Simulation summary

With r2SCAN, we obtain for Fe2NiZnN in Cmmm a shear modulus G of 80.4 GPa, an E-modulus of 210 GPa, a Poisson's ratio ν of 0.31, a crystal density of 7.62 g/cc, a bulk modulus (K) of 181 GPa and a universal anisotropy factor A_U of 0.30.